harmonic transition-state theory on r2SCAN+rVV10//rev-vdW-DF2 gives breakdown of WO(C₂H₅)Cl₃ already adsorbed on tungsten (110) into WOCl₃* and C₂H₅* (remark: the same calculation in rev-vdW-DF2 missed its lab check on barriers; a lower path, on which other bonds change too, may exist; only an estimate, as no saddle converged) a log10 of the forward rate constant in s⁻¹ (200 °C) of -0.8, a log10 of the forward rate constant in s⁻¹ (300 °C) of 1.5, a log10 of the forward rate constant in s⁻¹ (400 °C) of 3.1 and a log10 of the backward rate constant in s⁻¹ (300 °C, per site at unit coverages) of -7.0. ωB97M-V/SMD//B3LYP-D4 with no outer waters predicts that HfF₇³⁻ (aq) (capped trigonal prismatic, singlet) has an intrinsic atomic orbital charge on Hf of 1.84 e and a mean intrinsic atomic orbital charge per F ligand of -0.69 e. DFT-r2SCAN gives a Ga atom (bonded to 5 O; to 6 O without the defect; 2.26 Å from the defect) at an O vacancy (charge 0; the missing O was bonded to 4 Ga; nearest metals Ga at 1.3 Å, Ga at 1.6 Å, Ga at 2.3 Å, Ga at 2.3 Å and Ga at 3.4 Å) in amorphous In-Ga oxide (In:Ga = 1:5) (remark: not checked against measurements; a learned potential made the glass; with the core hole its sign may differ) an initial-state Ga 1s binding-energy shift (relative to its element's mean in the defect-free film) of -0.10 eV and an initial-state Ga 1s binding-energy shift (relative to the same atom without the defect) of 0.45 eV. HSE06 ΔSCF on r2SCAN+rVV10 geometries gives a surface O atom (bonded to 3 Al, and to Hf of the adsorbate; 1.7 Å below the adsorbate-free surface's top heavy atom) beside intact adsorbed HfBr4 on amorphous Al2O3 with 7.2 OH per nm² (coverage 0.90 per nm²) (remark: its lab check passed, but had no case like this; one small patch, and a learned potential made the glass; the surface is metastable, as it has a lower form; a bond of the surface opens) a core-level O 1s binding energy (from the vacuum level of the adsorbate-free surface, calibrated to one measured line) of 535.91 eV and a core-level O 1s binding-energy shift (relative to the substrate's own line) of -0.08 eV.